First-principles data

| crystal | space group | system | functional | remark | nearest-neighbour distance d_NN of Au (neighbour: Si), charge +1 [Å] | magnitude of the Au displacement from its lattice site for defect charge +1 [Å] |
|---|---|---|---|---|---|---|
| GeSi3 | P-4m2 | gold at the germanium position, alloy with an ordered atomic arrangement | r2SCAN meta-GGA | this charge state isn't settled | 2.42 | 0.04 |